First-principles data

formula	symmetry	system	theory	remark	result
methylated amorphous SiO2 (a model of SiOCH), with 2.8 Si-CH3 and 1.4 OH per nm²	-	reaction O-H* + Mo(C6H6)2 → O-Mo(C6H6)(C6H6·H)*, 1.45 nm² cell, gas at 10 Pa	transition-state theory on ωB97M-V//r2SCAN+rVV10	r2SCAN+rVV10 missed its lab check on sticking probabilities; a lower path may exist; a structure isn't fully relaxed; one patch of a glass that a learned potential made; the product can fall back, so it assumes a further step that takes 1 s; the slab may have a lower form	log10 of net reaction events per site per second at 150 °C, disregarding competing reactions -12.1; log10 of net reaction events per site per second at 250 °C, disregarding competing reactions -10.4; log10 of net reaction events per site per second at 350 °C, disregarding competing reactions -10.8; log10 of net reaction events per site per second at 450 °C, disregarding competing reactions -11.2
the aqueous cleavage of the Si-O bond of Si(OH)2F-OSiH3 (a cluster model of SiO2) by water	-	3 further explicit waters, in pure water, an alternative to the lowest path found, associative path	r2SCAN-D4/SMD//B3LYP-D4	this method missed its lab check	Gibbs free energy barrier at 25 °C (largest rise from the reactants or any preceding minimum) 55.2 kJ/mol
bare Cu(111)	-	reaction RuO4 → RuO3* + O* at a full inhibitor layer of butanethiol (bound by BuSH → C4H9S* + ½ H2; 6.1 per nm²), 1.48 nm² cell, gas at 10 Pa	transition-state theory on rev-vdW-DF2//r2SCAN+rVV10	not checked against measurements; from a constrained structure, not a true saddle; includes a rearrangement of the surface; the adsorbed precursor is ionized, so this holds only at about one per cell; the inhibitors move aside, over an unknown barrier; the top may be a constrained point on the way into the layer; with estimated vibrations	log10 of net reaction events per site per second at 150 °C, disregarding competing reactions -8.9; log10 of net reaction events per site per second at 250 °C, disregarding competing reactions -7.0; log10 of net reaction events per site per second at 350 °C, disregarding competing reactions -5.7
amorphous In-Ga mixed oxide with a molar In-to-Ga ratio of 1:2	-	Ga atom (bonded to 5 O; 2.69 Å from the defect) at interstitial H (charge -1; as H on metal; nearest metals In at 1.9 Å, In at 1.9 Å, Ga at 2.7 Å, Ga at 2.8 Å and Ga at 3.3 Å)	HSE06 on r2SCAN geometries	such values missed their lab check; a learned potential made the glass; usually not the lowest form at this charge; the sign means little, as η is near 1	C_Q(⁷¹Ga) -16.8 MHz
one absorbed water molecule (undissociated or split into a hydroxyl pair) in amorphous InGaZnO<sub>4</sub> at a reduced mass density of 5.24 g/cm³	-	at a site beside a void where it rests at charge 0 as two hydroxyls, with O bonded to Zn at 2.10 Å, Zn at 2.25 Å, In at 2.26 Å, and O bonded to Ga at 1.93 Å, Zn at 1.95 Å, Fermi level at the conduction band minimum, against water vapour	r2SCAN meta-GGA	a learned potential made the glass; not checked against measurements, and a related check on crystals missed; without dispersion; one site in one model	formation energy in charge state 0 -1.09 eV
the gas-phase silylation SnCl2 + SiH4 → Sn(SiH3)Cl + HCl	-	-	r2SCAN-D4//ωB97X-D3(BJ)	not checked against measurements; the saddle lies below the separated products	Δ‡H at 298 K (singlet PES, referenced to separated reactants) 114.4 kJ/mol
an extra O atom in amorphous W2N	-	in one cell, at the most stable site, with nearby atoms W 2.05, W 2.10, W 2.11, W 2.17 Å away	r2SCAN meta-GGA	a learned potential made the glass	O Bader charge -1.22 e; estimated oxygen partial volume v_O 1.3 Å3; displacement of the most displaced host atom (N) 1.20 Å
alpha-alumina	-	In<sub>Al</sub>, charge +1, spin 1/2, about C1 symmetry, nucleus: In with 6 O at 1.99 to 2.37 Å, part of the defect, 2.37 Å from the atom with the most spin	DD-PBE0 on HSE06 geometries	the isotropic part lacks core polarization	indium-115 isotropic HFC constant -161 MHz; b(¹¹⁵In) (A∥ = a + 2b) 4.71 MHz
β-Si3N4	P63/m	vacancy of N next to interstitial H, in its lowest form at each charge	r2SCAN meta-GGA	not checked against measurements	lowest principal elastic dipole moment at charge +2 and E<sub>F</sub> = E<sub>v</sub> (positive sign: defect expands the lattice) -0.6 eV; median eigenvalue of P<sub>ij</sub> for q = +2 and E<sub>F</sub> = E<sub>v</sub> (positive = lattice expansion) 5.7 eV; largest elastic dipole eigenvalue at charge +2, Fermi energy at the valence-band maximum (positive if the lattice expands) 9.4 eV
the aqueous cleavage of the Si-N bond of SiF3-NHSiH3 (a cluster model of silicon nitride) by acetic acid	-	3 further explicit waters, etchant at 1 mol/L, associative path	LC-ωPBE-D3(BJ)/SMD//B3LYP-D4	this method missed its lab check	free-energy difference at 25 °C (fifth transition state, with Si–N cleavage, minus separated reactants) 22.1 kJ/mol; G<sub>rel</sub> of the product complex (25 °C, reference: infinitely separated reactants) -25.5 kJ/mol
TiN(111) with a complete O monolayer at the would-be N positions and 1/3 ML of H bound to O	-	N atom (in F2N; bonded to 2 F, and to Ti of the surface) of reacted NF3 (split into F2N (on Ti) and F (on Ti)), adsorbed at an areal density of 1.08/nm²	r2SCAN+rVV10	an idealized termination; other products may be lower	N-F bond length (min) 1.41 Å; length of the longest nitrogen–fluorine bond 1.49 Å; r(N_ads–Ti_surf) 2.12 Å; height above the topmost non-hydrogen atom of the adsorbate-free surface 2.7 Å
H-covered Ge(001) 2×1 with one P atom bonded to the first atom as its dimer partner	-	reaction H* + H* → H2(g) (recombinative desorption) at neighbouring atoms of two dimers in one row (Ge-H and Ge-H), no H on P, 2.56 nm² surface cell	RPBE//r2SCAN+rVV10	not checked against measurements	energy of reaction to the separated products 0.94 eV; pre-desorption reaction energy (to adsorbed products) 0.96 eV; product desorption energy -0.03 eV
gas-phase dissociative electron attachment e⁻ + P(vinyl) → P + C2H3⁻	-	-	r2SCAN-D4//ωB97X-D3(BJ)	not checked against measurements	thermochemical onset at 0 K 3.02 eV
decomposition of surface-bound COOH to surface-bound COH and oxygen adatom on Rh(211)	-	-	rev-vdW-DF2	not checked against measurements	energy of reaction with all species adsorbed separately 0.03 eV
amorphous In-Zn mixed oxide with a molar In-to-Zn ratio of 5:1	-	O atom (bonded to 3 In; 3.65 Å from the defect) at interstitial H (charge -1; as a hydroxyl; nearest metals In at 2.6 Å, In at 2.7 Å, In at 2.8 Å, In at 2.9 Å and In at 2.9 Å)	LAK on r2SCAN geometries	such values missed their lab check; a learned potential made the glass; it may ionize in a larger cell; metals trap two of the electrons, and in HSE06 such forms are almost never as stable as charge +1; includes a lasting rearrangement of the glass	¹⁷O QCC (C_Q) 5.64 MHz
formation of CuH<sub>2</sub>I from CuI and H<sub>2</sub> by gas-phase oxidative addition	-	-	CCSD(T)//ωB97X-D3(BJ)	the same calculation in ωB97M-V missed its lab check on transition metals' reaction enthalpies; a large T1 diagnostic; a species has a lower, rearranged form; the path may end in a higher isomer of the product; a species is a high-lying triplet, not what would really form	enthalpy of reaction at 298 K 266.8 kJ/mol